First-principles data

- Ti₂B₃ (Cmcm): r²SCAN, with independent particles imaginary part of the film's refractive index at 193 nm 1.92, index of refraction of the film at 193 nm 1.88